According to r2SCAN+rVV10, the reaction Hf(OCH3)2* + F* + Si(CH3)3(OCH3)(g) → Hf(OCH3)3* + SiF(CH3)3(g) at a top Hf atom (originally bonded to 6 F; already out on the surface, 6.3 Å from its lattice site) on F-terminated m-HfO2(-111) (18.3 F nm⁻²) (rebuilt surface structure, A_cell = 1.31 nm²) (remark: not checked against measurements; includes a rearrangement of the surface; the surface has many rebuilt forms, and lower ones may exist; the surface is metastable, as it has a lower form) has a reaction energy of ligand uptake of -0.33 eV.